With DFT-r2SCAN, we obtain for BaIn2SnO6 (P4/mmm) a density of electronic states g(E) within roughly 0.2 eV on either side of the Fermi level of 0.807 states/eV per atom.